{"compound": "amorphous SiO2 with 4.1 OH per nm²", "system": "etch step (*O)2SiF2 + HF(g) + NH3(g) → (*O)SiF3 + *OH + NH3(g) (HF breaking the Si-O back bond, with NH3 as the proton's relay), at a site where one Si atom starts bonded to F at 1.58, F at 1.58, O at 1.59, O at 1.61 Å, 1.45 nm² cell", "method": "RPBE//r2SCAN+rVV10", "remark": "not checked against measurements; a proton is already shared or passed in the adsorbed state; one patch of a glass that a learned potential made; one site of one small amorphous model; the reference surface relaxed to a lower form; the surface is metastable, as it has a lower form", "E_coads of both molecules before reaction (negative if bound) [eV]": -0.98}
{"compound": "(0001) surface of β-Si₃N₄ terminated by OH (6.0 nm⁻²) and NH (6.0 nm⁻²)", "system": "etch step (*N)SiF3 + HF(g) + H2O(g) → *NH + H2O(g) + SiF4(g) (HF breaking the last Si-N back bond, with H2O as the proton's relay; once the site has reacted with 2 HF), 1.50 nm² supercell", "method": "HSE06-D3(BJ)//r2SCAN+rVV10 with a ωB97M-V cluster correction", "remark": "not checked against measurements; the adsorbed state has already changed a bond; the reference surface relaxed to a lower form; the surface is metastable, as it has a lower form", "E_coads (both molecules before reaction, negative when bound) [eV]": -1.12}
{"compound": "Ge(100)-2×1 with each dimer capped by one OH and one H and all OH aligned along one side of the row", "system": "etch step (*Ge)2(*GeH)Ge(OH) + HF(g) + HF(g) → (*Ge)2GeF(OH) + *GeH2 + HF(g) (HF breaking the Ge-Ge dimer bond, with a second HF as the proton's relay), reacting Ge with initial Ge–O 1.80 Å and Ge–Ge 2.44, 2.45, 2.51 Å, 2.51 Å bond cleaved, 1.28 nm² supercell", "method": "RPBE//r2SCAN+rVV10", "remark": "not checked against measurements", "E_coads (both molecules before reaction, negative when bound) [eV]": -0.94, "energy of reaction for infinitely separated reactants and products [eV]": -0.04, "ΔE (separated reactants → adsorbed products) [eV]": -0.10, "E_des of the gaseous product [eV]": 0.06}